Calculated properties

Compound & Symmetry & Case & Theory & Remark & Result \\
\hline
α-SnO & - & copper at an interstitial site, with the pure elements as reservoirs & HSE & an unsure finite-size correction; a lower state may be missing; not checked against measurements & formation energy with the Fermi level at midgap 1.71 eV; stable charge state q at midgap EF 1 e; energy of formation for net charge +1 with the electron chemical potential at the VBM 1.54 eV \\
gas-phase reaction [AlMe2Br]2 → 2 AlMe2Br & - & - & ωB97M-V//PBE0-D3(BJ) & - & heat of dissociation at 298 K 121.7 kJ/mol; Gibbs free energy change of the reaction at 298 K and 1 bar 65 kJ/mol; Gibbs free energy change of the reaction at 500 K and 1 bar 27 kJ/mol; Gibbs free energy change of the reaction at 700 K and 1 bar -10 kJ/mol \\
amorphous Ta2O5 (OH density 4.7 nm⁻²) bearing the surface product of Mo(CO)6 → Mo(CO)5* + CO & - & reaction Mo(CO)5* + H2 → Mo(CO)4(H2)* + CO, 1.27 nm² cell & optB88-vdW//r²SCAN+rVV10 & not checked against measurements; one patch of a glass that a learned potential made; the reference surface relaxed to a lower form; the slab has a lower form & reaction energy from the separated reactants to the adsorbed products 0.65 eV; reaction energy from the separated reactants to the separated products 0.91 eV; desorption energy of the gaseous by-product 0.26 eV \\
methylated amorphous SiO2 with 2.8 × 10¹⁴ Si-CH3/cm² and 1.4 × 10¹⁴ OH/cm² (SiOCH model) & - & trimethoxy(propyl)silane adsorbed, 1.45 nm² cell, gas at 10 Pa & transition-state theory on optB88-vdW//r²SCAN+rVV10 & not checked against measurements; one patch of a glass that a learned potential made; the slab may have a lower form & base-10 logarithm of the equilibrium fractional coverage of the intact adsorbate at 250 °C, without reactions -4.2 \\
V_OH defect (one H inside an O vacancy) in a-In-Ga-Zn-O with In:Ga:Zn = 1:1:4 & - & mean over sites & HSE & a learned potential made the glass; not checked against measurements; leaves out levels buried in the valence band, so may be too shallow; some of its traps are shallow in r2SCAN, and may ionise in a larger cell & Ed − EC (filled KS defect level), q = -1 -0.74 eV \\
cluster of 2 titanium atoms on a (0001)-oriented 4H-SiC substrate passivated with one H per uppermost Si atom & - & lowest form found, including any reaction with the surface & r²SCAN+rVV10 & it reacts with the surface, and a lower structure may well be missing & smallest Ti-Ti separation within the cluster 2.46 Å; shortest interatomic distance to H in the surface 1.83 Å; cluster charge by Bader (QTAIM) partitioning 2.41 e; total Hirshfeld spin moment of the cluster 0.0 Bohr magnetons; cluster adhesion energy referenced to the unrelaxed gas-phase cluster in its supported shape (positive means bound) 4.58 eV \\
EtOH adsorbed on bare TiN(100) & - & coverage 0.86 per nm², intact & r²SCAN+rVV10 & - & min. d(O–Ti), adsorbate O to surface Ti 2.29 Å; minimum H-bond length, adsorbate O-H···N (H···acceptor distance) 2.18 Å; largest Δd(C-O) on adsorption 0.016 Å; largest Δd(O-H) on adsorption 0.013 Å \\
β-Si3N4 & - & yttrium incorporated on the silicon sublattice, charge 0, spin 1/2, about Cs symmetry, nucleus: Y with 5 N at 2.08 to 2.84 Å, part of the defect, 2.17 Å from the atom with the most spin & DD-PBE0 on HSE06 geometries & the isotropic part lacks core polarization & isotropic HFCC of ⁸⁹Y 7.66 MHz; axial component b of the ⁸⁹Y hyperfine tensor (where A∥ = a + 2b) -1.97 MHz \\
pristine monoclinic HfO2(-111) & - & one impact of a neutral 35 eV Ar atom, incident along the normal, aimed at a point 0.1 Å from the middle of the widest gap between the top atoms, on a line that passes 0.30 Å from O 2.0 Å below the top and 1.78 Å from Hf 1.5 Å below the top, slab at 0 K, depths below the host's highest atom, negative above it & r²SCAN molecular dynamics & one trajectory, not a mean & shortest projectile–atom distance in the 28.9 fs snapshot 1.56 Å; shortest projectile–atom distance in the 39.9 fs snapshot 1.57 Å; shortest projectile–atom distance in the 83.1 fs snapshot 2.32 Å; shortest projectile–atom distance in the 115.8 fs snapshot 3.00 Å; shortest projectile–atom distance in the 130.3 fs snapshot 3.17 Å; shortest projectile–atom distance in the 158.8 fs snapshot 3.67 Å \\
gas-phase reaction PH2(NEt2) → PH3 + EtN=CHMe & - & - & ωB97M-V//PBE0-D3(BJ) & not checked against measurements & HTS − H_reactants at 298 K, single step 331.4 kJ/mol; one-step free-energy barrier, ΔG‡, at T = 298 K and p = 1 bar 330 kJ/mol; one-step free-energy barrier, ΔG‡, at T = 500 K and p = 1 bar 329 kJ/mol; one-step free-energy barrier, ΔG‡, at T = 700 K and p = 1 bar 328 kJ/mol \\
first intermediate in the aqueous cleavage of the Si-Si bond of SiHF-Si on an edge of a ten-atom cage cut from silicon and capped with H, as on a (100) face (a cluster model of silicon) by water & - & 3 further explicit waters, in pure water, associative path; at this point: adduct & B3LYP-D4/C-PCM & - & Si–Si distance to the leaving group 2.358 Å; silicon–oxygen distance in the new bond 1.740 Å; angle subtended at the central atom by the added group and the leaving group 121 deg \\
gas-phase reaction MgCl(NEt2) → MgCl + NEt2 & - & - & CCSD(T)//PBE0-D3(BJ) & not checked against measurements & BDE_298 300.5 kJ/mol \\
pristine Cu(111) & - & one impact of a neutral 50 eV Ar atom, incident along the normal, aimed at a point 0.1 Å from the highest Cu atom, on a line that passes 0.10 Å from Cu at the top and 1.36 Å from Cu 2.1 Å below the top, slab at 0 K & r²SCAN molecular dynamics & one trajectory, not a mean & d_max(Ar) below the top atom of the target (negative above it) -1.05 Å; smallest projectile–Cu internuclear distance during the collision 1.23 Å; energy of the most energetic Cu recoil in the target 40.36 eV \\
ZrO2:(Sc,V) in the polar Pca2₁ phase, on 6.25% and 6.25% of cation sites respectively & - & stress-free, one quasi-random Zr28Sc2V2O64 cell, single domain, axis 1 the long one and 3 along the polarization as counted from fluorite & DFT-LDA & not checked against measurements & piezoelectric modulus e33 -2.30 C/m²; piezoelectric modulus e31 -2.44 C/m²; piezoelectric modulus e32 -2.63 C/m²; piezoelectric modulus e15 0.35 C/m²; piezoelectric modulus e24 0.77 C/m² \\
gaseous Cr(C5H4Me)2 & - & from the crystal with space group P21/c, 4 formula units per primitive cell & r²SCAN on an unrelaxed geometry taken from a crystal & - & energy of the S = 2 state relative to the S = 1 state 127 kJ/mol; energy of the S = 0 state relative to the S = 1 state 135 kJ/mol \\
hafnium zirconium oxide HfZrO4 & No. 7 & hydrogen at an interstitial site paired with aluminum incorporated on the hafnium sublattice, polar orthorhombic phase, Hf and Zr in alternate (001) planes, charge -2, C1 symmetry, local vibrational mode: the highest of 3 & RPBE at r²SCAN's lattice & - & harmonic wavenumber for a supercell of 96 lattice sites with single-k-point sampling 1529 cm^-1 \\